Calculated properties

Formula, Symmetry, System, Theory, Remark, Result
CaGa4O7, C2/c, "As substituting for O (site 3 of 4), 1 in 14", WC, -, M_tot per cell 1 Bohr magnetons; maximum local spin moment 0.284 Bohr magnetons
rhombohedral manganese gallium nitride, R-3m, "C at the N position, site fraction 1/7", HSE06 hybrid DFT, -, M_tot per cell 66.73 Bohr magnetons; maximum local spin moment 3.018 Bohr magnetons
monoclinic In₃GaAl₄As₈, Cm, "neutral Ga antisite on the As site (site 2 of 8), 32-site supercell", r2SCAN meta-GGA, doubtful, M_tot per cell 0.222 Bohr magnetons; maximum local spin moment 0.028 Bohr magnetons
trigonal Hf₂SnS₂Se₄, P3m1, "As at the Se position (site 2 of 4), site fraction 1/16", rVV10, "doubtful: the moment doesn't fit the electron count, so bands are partly filled on this k-mesh", M_tot per cell 0.555 Bohr magnetons; maximum local spin moment 0.098 Bohr magnetons
triclinic CaGe₂O₅, P-1, "Nb at the Ca position, 16.7% Nb substitution", WC, "doubtful: the moment doesn't fit the electron count, so bands are partly filled on this k-mesh", M_tot per cell 1.994 Bohr magnetons; maximum local spin moment 1.594 Bohr magnetons
trigonal Ru₃Co₆Cu₅, P3m1, "Au at the Ru position (site 2 of 3), 16.7% Au substitution", DFT (PBEsol), doubtful: the result may have an error that comes from the set-up or the analysis, M_tot per cell 14.88 Bohr magnetons
chalcopyrite magnesium silicon arsenide, I-42d, "Y at the Mg position, site fraction 1/16", r2SCAN+D3(BJ), "doubtful: the moment doesn't fit the electron count, so bands are partly filled on this k-mesh", M_tot per cell 0.750 Bohr magnetons; maximum local spin moment 0.140 Bohr magnetons
rhombohedral calcium titanium oxide, R-3, "neutral Ca antisite on the Ti site, 40-site supercell", DFT (PBEsol), -, M_tot per cell 2 Bohr magnetons; maximum local spin moment 0.436 Bohr magnetons
orthorhombic lead zirconium oxide, Pbam, "Ga at the Pb position (8-fold site), site fraction 1/8", r2SCAN meta-GGA, -, M_tot per cell 1 Bohr magnetons; maximum local spin moment 0.183 Bohr magnetons
KC, I41/acd, "P substituting for C, 1 in 16", N12, -, M_tot per cell 1 Bohr magnetons; maximum local spin moment 0.269 Bohr magnetons
tetragonal Rb₂VCl₅Br, I4mm, "In at the vanadium position, site fraction 1/4", r2SCAN meta-GGA, -, M_tot per cell 2 Bohr magnetons
rhombohedral K₂H₆PbO₆, R-3, "In at the Pb position, site fraction 1/4", r2SCAN+rVV10, -, M_tot per cell 1 Bohr magnetons; maximum local spin moment 0.064 Bohr magnetons
trigonal AlSiCN, P3m1, "vanadium at the Si position, site fraction 1/18", TM, -, M_tot per cell 1 Bohr magnetons; maximum local spin moment 0.899 Bohr magnetons
cubic Co₄B₆O₁₃, I-43m, "F at the O position (4-fold site), site fraction 1/26", r2SCAN meta-GGA, not the ground state, M_tot per cell 23 Bohr magnetons; maximum local spin moment 2.535 Bohr magnetons
Ba3W2O9, R-3c, "Cs substituting for Ba, 1 in 6", optB88-vdW, -, M_tot per cell 0.997 Bohr magnetons; maximum local spin moment 0.531 Bohr magnetons
cubic CrFe₄Rh, F-43m, "neutral vacant Rh site, 24-site supercell", r2SCAN meta-GGA, doubtful, M_tot per cell 59.8 Bohr magnetons
orthorhombic copper metagermanate, -, "Se at the Ge position, 12.5% Se substitution", r2SCAN-L, not the ground state, M_tot per cell 8 Bohr magnetons; maximum local spin moment 0.660 Bohr magnetons
CsSrF3, P4/mbm, "neutral Cs interstitial, 30-atom cell", r2SCAN0, doubtful, M_tot per cell 0.500 Bohr magnetons; maximum local spin moment 0.078 Bohr magnetons
trigonal MgZn₂O₃, P3m1, "Ag at the Zn position (site 4 of 4), site fraction 1/16", r2SCAN meta-GGA, -, M_tot per cell 1 Bohr magnetons; maximum local spin moment 0.272 Bohr magnetons
Ta2O5, Cmmm, "Cr substituting for Ta, 1 in 8", DFT (PBEsol), -, M_tot per cell 1 Bohr magnetons; maximum local spin moment 0.828 Bohr magnetons
BaSr2CaSe4, P2/m, "Sb substituting for Se (next to 2 Ba, 1 Ca and 3 Sr), 1 in 16", DFT (PBEsol), -, M_tot per cell 1 Bohr magnetons; maximum local spin moment 0.451 Bohr magnetons
MgCd2Hg2S5, Imm2, "neutral Cd vacancy (site 2 of 2), 30-atom cell", r2SCAN meta-GGA, "doubtful: the moment doesn't fit the electron count, so bands are partly filled on this k-mesh", M_tot per cell 1.179 Bohr magnetons; maximum local spin moment 0.184 Bohr magnetons
scheelite-type YVO4, I41/a, "H substituting for O, 6.25% H", DFT (PBEsol), -, M_tot per cell 1 Bohr magnetons; maximum local spin moment 0.620 Bohr magnetons
Sc7CoBr12, R-3, "Se substituting for Br (site 1 of 2), 8.33% Se", r2SCAN meta-GGA, -, M_tot per cell 1 Bohr magnetons; maximum local spin moment 0.269 Bohr magnetons